Within r²SCAN, the recoil ejection of F from the surface of F/Mo(100) at a coverage of 2.5 atoms/nm² (0.79 nm² slab at 0 K, outermost F launched along the outward normal, 2 bonds to substrate Mo) is found to have an average F-Mo bond length to the surface before the kick of 2.14 angstrom, a net atomic charge from Bader analysis of the F atom about to be kicked of -0.69 e and an average Bader charge on the bonded Mo neighbours prior to recoil of 0.26 e.